Computed values

HfZrV₂O₈ (space group C222) / PBEsol / magnetic moment per atom 0.2 μB per atom